- Ti2CoCuAl4 [R-3m]: EAM (force field) (remark: without LO-TO splitting) highest optical phonon frequency at Γ 269 cm^-1
- tetragonal ClHNa2 [P4/mmm, No. 123]: rVV10 (remark: without LO-TO splitting) highest optical phonon frequency at Γ 534 cm^-1
- monoclinic HgPbSeTe [P2/m, No. 10]: PET-OMat-S (machine-learned potential) (remark: without LO-TO splitting) highest optical phonon frequency at Γ 136 cm^-1
- Lu4ScAl5 [P4/mmm]: PET-OMat-S (machine-learned potential) (remark: without LO-TO splitting) highest optical phonon frequency at Γ 264 cm^-1